Simulation summary

TiCr3O6 (R3) was studied in MACE-MPA-0 (machine-learned potential), where its lowest optical phonon at the zone centre (negative if imaginary) equals 145.4 cm⁻¹.
Pb3ZnTe4 (R-3m) was studied in MACE-MPA-0 (machine-learned potential), where its lowest optical phonon at the zone centre (negative if imaginary) equals -25.62 cm⁻¹.
Within DFT-PBEsol, Mg3CdO4 (Pm-3m) (-2% biaxial strain parallel to (001)) is found to have a lowest optical phonon at the zone centre (negative if imaginary) of 106.2 cm⁻¹, a mean electronic relative permittivity of 3.900, a long-wavelength refractive index (mean over directions) of 1.975 and a birefringence (extraordinary less ordinary index) of 0.017.
Au4InBi (R3) (uniaxial [0001] strain of +3%) was studied in PET-MAD-S 1.6 (machine-learned potential), where its lowest optical phonon at the zone centre (negative if imaginary) equals -27.02 cm⁻¹.
Within PET-OMat-S (machine-learned potential), CsOs2S6 (Fd-3m) is found to have a lowest optical phonon at the zone centre (negative if imaginary) of -116.1 cm⁻¹.
Within rigid-ion Morse (force field), Cu2O (Pn-3m) (+3% shear strain between [001] and [110]) is found to have a lowest optical phonon at the zone centre (negative if imaginary) of -37.75 cm⁻¹.
LaLuO3 (P3m1) (-0.75% biaxial strain parallel to (0001)) was studied in DFT-PBEsol, where its lowest optical phonon at the zone centre (negative if imaginary) equals 100.2 cm⁻¹ and its mean electronic relative permittivity equals 4.602.
Within DFT-PBE, rock-salt SiC (Fm-3m) (uniaxial [111] strain of +3.6%) is found to have a lowest optical phonon at the zone centre (negative if imaginary) of 307.9 cm⁻¹.
Within PET-OMat-S (machine-learned potential), GeSi3 (C2/m) (at a pressure of 2 GPa) is found to have a lowest optical phonon at the zone centre (negative if imaginary) of 88.95 cm⁻¹.
Within DFT-PBEsol, KZnInH6 (P-6m2) is found to have a lowest optical phonon at the zone centre (negative if imaginary) of -255.8 cm⁻¹.
ScNaF4 (R-3m) was studied in SevenNet-0 (machine-learned potential), where its lowest optical phonon at the zone centre (negative if imaginary) equals 121.8 cm⁻¹.
BiRuO3 (R3c) was studied in DFT-PBE, where its lowest optical phonon at the zone centre (negative if imaginary) equals 73.66 cm⁻¹.